Computed values

[r²SCAN+U] LaMnO₃ in #14: crystallographic density Dx = 6.60 g/cm³, energy relative to competing phases = -36 meV atom⁻¹ [measured: LaMnO3 (distorted perovskite, pseudocubic): density = 6.89 g/cm³ (calculated from crystal structure)]
[r2SCAN meta-GGA] Sr₂CoGa₂O₇ in #113: crystallographic density Dx = 4.59 g/cm³, energy relative to competing phases = 71 meV atom⁻¹, cohesive energy (E_coh) = 5.04 eV per atom
[r²SCAN+D4] As2O2Cl6 in C2/m: crystallographic density Dx = 2.50 g/cm³, energy relative to competing phases = 18 meV atom⁻¹
[r²SCAN+rVV10] GeReF₈ in #127: crystallographic density Dx = 5.80 g/cm³, cohesive energy (E_coh) = 4.26 eV per atom
[r²SCAN+U] CaCrRhO₄ in #11: crystallographic density Dx = 5.07 g/cm³, energy relative to competing phases = 43 meV atom⁻¹
[r2SCAN meta-GGA] Os₂HfSn in #225: crystallographic density Dx = 16.86 g/cm³, energy relative to competing phases = 65 meV atom⁻¹, cohesive energy (E_coh) = 6.77 eV per atom
[r2SCAN meta-GGA] NaLu₃Ni₂Ge₆ in #191: crystallographic density Dx = 7.99 g/cm³, energy relative to competing phases = 61 meV atom⁻¹, cohesive energy (E_coh) = 4.45 eV per atom, electronic density of states at the Fermi level N(EF) = 0.33 per eV per atom
[r²SCAN+U] Na₃Fe₂O₅ in #1: crystallographic density Dx = 4.01 g/cm³
[DFT (PBE)] NiMoF₆ in #148: crystallographic density Dx = 4.08 g/cm³, energy relative to competing phases = 49 meV atom⁻¹, cohesive energy (E_coh) = 4.42 eV per atom
[r2SCAN meta-GGA] CoNiAlSi in #4: crystallographic density Dx = 6.40 g/cm³, energy relative to competing phases = 32 meV atom⁻¹, cohesive energy (E_coh) = 4.95 eV per atom, electronic density of states at the Fermi level N(EF) = 0.19 per eV per atom
[r2SCAN meta-GGA] ZrFeCo in #74: crystallographic density Dx = 7.89 g/cm³, energy relative to competing phases = 47 meV atom⁻¹, cohesive energy (E_coh) = 5.24 eV per atom, electronic density of states at the Fermi level N(EF) = 0.73 per eV per atom
[r²SCAN+rVV10] Hf₂NF₂ in #164: crystallographic density Dx = 10.93 g/cm³, energy relative to competing phases = 350 meV atom⁻¹, cohesive energy (E_coh) = 6.54 eV per atom, electronic density of states at the Fermi level N(EF) = 0.20 per eV per atom
[r2SCAN meta-GGA] LiFePd₂ in #123: crystallographic density Dx = 8.45 g/cm³, cohesive energy (E_coh) = 3.87 eV per atom, electronic density of states at the Fermi level N(EF) = 0.57 per eV per atom
[r²SCAN+rVV10] YAc₃Te₆ in #167: crystallographic density Dx = 7.15 g/cm³, energy relative to competing phases = 47 meV atom⁻¹, cohesive energy (E_coh) = 4.90 eV per atom
[DFT (PBE)] PbAl₂O₄ in #38: crystallographic density Dx = 5.44 g/cm³, cohesive energy (E_coh) = 5.61 eV per atom [measured: PbAl2O4 (P21): density = 5640 kg/m³, or 5.64 g/cm³]
[r2SCAN meta-GGA] CeOsGe in #129: crystallographic density Dx = 10.59 g/cm³, energy relative to competing phases = 52 meV atom⁻¹, cohesive energy (E_coh) = 5.87 eV per atom, electronic density of states at the Fermi level N(EF) = 1.02 per eV per atom
[optB86b-vdW] SnO in #185: crystallographic density Dx = 5.60 g/cm³, energy relative to competing phases = 122 meV atom⁻¹ [measured: SnO (tetragonal, P4/nmm): density = 6.45 g/cm³ (298 K)]
[r²SCAN+U] Bi₂Ni₆O₁₁ in #2: crystallographic density Dx = 7.34 g/cm³, energy relative to competing phases = 86 meV atom⁻¹
[r²SCAN+U] FeAl(BO₃)₂ in #148: crystallographic density Dx = 3.93 g/cm³, energy relative to competing phases = 5 meV atom⁻¹
[r²SCAN+rVV10] PbCu2Sc2O5 in P21/m: crystallographic density Dx = 5.87 g/cm³, energy relative to competing phases = 52 meV atom⁻¹, cohesive energy (E_coh) = 5.72 eV per atom
[r²SCAN+U] U₄O₉ in #221: crystallographic density Dx = 11.37 g/cm³, energy relative to competing phases = 122 meV atom⁻¹ [measured: U4O9 (phase not stated): density = 11.21 g/cm³]
[r2SCAN meta-GGA] AgAl₃Te₅ in #9: crystallographic density Dx = 4.82 g/cm³, cohesive energy (E_coh) = 3.28 eV per atom
[DFT (PBE)] LaBiBr6 in R3: crystallographic density Dx = 3.80 g/cm³, energy relative to competing phases = 9 meV atom⁻¹, cohesive energy (E_coh) = 3.27 eV per atom
[r²SCAN+rVV10] Rb₂WCl₆ in #139: crystallographic density Dx = 3.88 g/cm³, energy relative to competing phases = -57 meV atom⁻¹, cohesive energy (E_coh) = 3.72 eV per atom